crystal	space group	system	theory	remark	result
Pb2HfSnO6	#107	at 4 GPa	DFT-PBEsol	-	directionally averaged hole effective mass (harmonic mean) 0.618 m₀
MgZn5O6	P-3m1	-3% uniaxial strain along [11-20]	DFT-PBE	doubtful	directionally averaged hole effective mass (harmonic mean) 1.038 m₀
Sr3CaHF7	#38	-	revPBE+D3(BJ)	doubtful	directionally averaged hole effective mass (harmonic mean) 5.646 m₀
Au2GeS3	#9	-	r²SCAN+rVV10	-	directionally averaged hole effective mass (harmonic mean) 0.353 m₀
SnZnS2	-	sheet, on the lattice of SnZnSe2	DFT-PBEsol	-	directionally averaged hole effective mass (harmonic mean) 1.149 m₀
CSiO4	#216	-	DFT-PBEsol	doubtful	directionally averaged hole effective mass (harmonic mean) 1.414 m₀
Ga2MoO6	#136	-	DFT-r2SCAN	-	directionally averaged hole effective mass (harmonic mean) 1.709 m₀; arithmetic mean of the Voigt and Reuss shear moduli 103.8 GPa; isotropic Young's modulus in the Voigt–Reuss–Hill (VRH) scheme 269.2 GPa; elastic stiffness c11 281.4 GPa; elastic stiffness c12 190.1 GPa
sodium iodide (NaI)	#225	(111) biaxial strain, ε = -1%	DFT-PBEsol	-	directionally averaged hole effective mass (harmonic mean) 0.723 m₀; strain energy 0.575 meV atom⁻¹; half-trace of the in-plane stress tensor (compression negative) -0.278 GPa
PbSiN2	#160	-	PBE+D3(BJ)	-	directionally averaged hole effective mass (harmonic mean) 0.560 m₀
AgAl5Se8	F-43m	-4.5% biaxial strain in the (001) plane	WC	doubtful	directionally averaged hole effective mass (harmonic mean) 0.641 m₀
Na3TaNb2O9	#38	-	DFT-PBEsol	doubtful	directionally averaged hole effective mass (harmonic mean) 1.639 m₀
RbNaLi2O2	#31	-	PBE+D4	-	directionally averaged hole effective mass (harmonic mean) 1.878 m₀